Computed values

Cr3GaC (Cmcm), (110) surface, 10.9 Å film / PBEsol (remark: doubtful) / net moment: 0.2 μB/atom
TiWMo₂Se₄Te₄ (#8) / HSE06+D3(BJ) / calculated band gap: 0.0 eV
NbIrCu₄ (#216) / r2SCAN+rVV10 / density of states within about 0.4 eV of the Fermi level: 0.320 states/eV per atom
Hf₅Ga (#65), (010) surface, 6.5-Å-thick slab / r2SCAN / calculated band gap: 0.0 eV
AlInGa4Te3S3 (Cm) / SCAN+rVV10 / energy of mixing from In2Ga4Te3S3 and Al2Ga4Te3S3 in the Cm structure: -15.90 meV/atom
TaAu (#123), (110) surface, 12.2-Å-thick slab / rMS-RPBEl / surface energy: 2.0 J/m2
KHI₂ (#140) / evGW@r2SCAN / calculated band gap: 6.5 eV
CaFeO2Cl (C2/m), (100) surface, 9.4 Å film / r2SCAN (remark: not the ground state) / largest spin moment on one atom: 3.923 μB
Cs₃Na₃As₂ (#166), neutral Na vacancy, 32-atom host supercell, chemical potentials taken from the elemental phases / r2SCAN / defect formation energy: 1.2 eV
Ni₇Ge₄ (#187), neutral Ni vacancy (site 1 of 4), supercell of 33 atoms, under nickel-rich conditions / r2SCAN / defect formation energy: 0.0 eV
Ag₂Cu₃ (#139), (101) surface, 8.2-Å-thick slab / MS0 / density of states within about 0.2 eV of the Fermi level: 0.347 states/eV per atom
Mg₄La₂PtAg (#38), (110) surface, 3.9-Å-thick slab / HSE06 / calculated band gap: 0.0 eV